First-principles data

A neutral vacancy on the indium sublattice (next to 6 In and 8 Pd) in IrPd₃In₄ [P4/mmm, no. 123] (pure-element reservoirs, 32-atom supercell) was studied in HSE06 (remark: doubtful: it includes the strain energy of another functional's geometry), where its E_f equals 1.65 eV.
A neutral vacancy on the selenium sublattice in Cu₂CdSnS₃Se [Cm, no. 8] (pure-element reservoirs, 32-atom supercell) was studied in HSE06 (remark: doubtful: it includes the strain energy of another functional's geometry), where its E_f equals 1.65 eV.